The (110) surface plane of La2AlO3N (I4mm, No. 107) was studied in G0W0@r²SCAN, with the vacuum from r²SCAN, where its G0W0 ionization potential of the most stable surface equals 5.46 eV and its G0W0 electron affinity equals 3.00 eV.
Within band alignment in G0W0 (on r²SCAN's bands), the (0001) surface of HgTiTeO6 (P312) is found to have a G0W0 ionization potential of the most stable surface of 8.16 eV and a G0W0 electron affinity of 5.11 eV.
Within G0W0@r²SCAN, with the vacuum from r²SCAN, the (01-12) surface of Na3BO3 (R-3c) is found to have a G0W0 ionization potential of the most stable surface of 6.37 eV and a G0W0 electron affinity of 0.42 eV.
The (001) surface of Ge4Se7F2 (C2) was studied in band alignment in G0W0 (on r²SCAN's bands), where its G0W0 ionization potential of the most stable surface equals 8.13 eV and its G0W0 electron affinity equals 5.16 eV.
Within band alignment in G0W0 (on r²SCAN's bands), the (0001) surface plane of K2Ge(PO4)2 (P-3, No. 147) is found to have a G0W0 ionization potential of the most stable surface of 7.24 eV and an EA (G0W0, most stable surface) of -0.68 eV.
Within band alignment in G0W0 (on r²SCAN's bands), the (110) surface plane of chalcopyrite BeSiAs2 is found to have a G0W0 ionization potential of the most stable surface of 6.10 eV and a G0W0 electron affinity of 4.19 eV.
Within band alignment in G0W0 (on r²SCAN's bands), the (001) surface of SrO2 (I4/mmm) is found to have a G0W0 ionization potential of the most stable surface of 6.77 eV and a G0W0 electron affinity of 0.86 eV.
Within band alignment in G0W0 (on r²SCAN's bands), the (10-12) surface plane of SrHf(BO3)2 (P-31c, No. 163) is found to have a G0W0 ionization potential of the most stable surface of 9.05 eV and an EA (G0W0, most stable surface) of 0.83 eV.